formula & system & theory & remark & electron-impact ionization rate coefficient (Maxwellian electrons, kT = 2 eV) [m³/s] & electron-impact ionization rate coefficient (Maxwellian electrons, kT = 3 eV) [m³/s] & electron-impact ionization rate coefficient (Maxwellian electrons, kT = 5 eV) [m³/s] & electron-impact ionization rate coefficient (Maxwellian electrons, kT = 10 eV) [m³/s] \\
\hline
gaseous TeMeBr & name: bromo(methyl)tellurium & binary-encounter-Bethe (BEB) theory on Hartree-Fock orbitals with an ωB97M-V threshold & not checked against measurements & 7.6e-16 & 4.7e-15 & 2.5e-14 & 1.1e-13 \\
gaseous SiCl3Br & name: bromotrichlorosilane & binary-encounter-Bethe (BEB) theory on Hartree-Fock orbitals with an ωB97M-V threshold & not checked against measurements & 2.2e-16 & 2.3e-15 & 1.8e-14 & 1e-13 \\
gaseous ScOCl & name: chlorooxoscandium & binary-encounter-Bethe (BEB) theory on Hartree-Fock orbitals with an ωB97M-V threshold & not checked against measurements; Hartree-Fock's electronic state may differ from DFT's & 2.2e-16 & 1.9e-15 & 1.3e-14 & 6.3e-14 \\
gaseous SiMe3(OiPr) & name: isopropoxytrimethylsilane & binary-encounter-Bethe (BEB) theory on Hartree-Fock orbitals with an ωB97M-V threshold & not checked against measurements & 2.9e-16 & 2.8e-15 & 2.2e-14 & 1.3e-13 \\
gaseous AlMe2(CH2SiMe3) & name: dimethyl(trimethylsilylmethyl)aluminium & binary-encounter-Bethe (BEB) theory on Hartree-Fock orbitals with an ωB97M-V threshold & not checked against measurements & 5.2e-16 & 4.4e-15 & 3e-14 & 1.6e-13 \\
gaseous Te(tBu)2 & name: bis(tert-butyl)tellurium & binary-encounter-Bethe (BEB) theory on Hartree-Fock orbitals with an ωB97M-V threshold & not checked against measurements & 1.5e-15 & 8.5e-15 & 4.4e-14 & 2e-13 \\
gaseous GeCl2(NCMe) & name: (acetonitrile)dichlorogermanium & binary-encounter-Bethe (BEB) theory on Hartree-Fock orbitals with an ωB97M-V threshold & not checked against measurements & 4.6e-16 & 3.7e-15 & 2.3e-14 & 1.2e-13 \\
gaseous Sn(SH)2 & name: bis(sulfanyl)tin & binary-encounter-Bethe (BEB) theory on Hartree-Fock orbitals with an ωB97M-V threshold & not checked against measurements & 6.6e-16 & 4.6e-15 & 2.5e-14 & 1.1e-13 \\
gaseous P(NH2)2 & name: diamidophosphorus & binary-encounter-Bethe (BEB) theory on Hartree-Fock orbitals with an ωB97M-V threshold & not checked against measurements & 7.8e-16 & 3.8e-15 & 1.7e-14 & 7.1e-14 \\
gaseous InMe2(OPh) & name: dimethyl(phenoxo)indium & binary-encounter-Bethe (BEB) theory on Hartree-Fock orbitals with an ωB97M-V threshold & not checked against measurements & 1e-15 & 6.3e-15 & 3.5e-14 & 1.7e-13 \\
gaseous Sn(vinyl) & name: vinyltin & binary-encounter-Bethe (BEB) theory on Hartree-Fock orbitals with an ωB97M-V threshold & not checked against measurements & 1.4e-15 & 6.6e-15 & 2.7e-14 & 9.8e-14 \\
gaseous InBr3(NCMe) & name: (acetonitrile)tribromoindium & binary-encounter-Bethe (BEB) theory on Hartree-Fock orbitals with an ωB97M-V threshold & not checked against measurements & 8e-16 & 6.1e-15 & 3.7e-14 & 1.7e-13 \\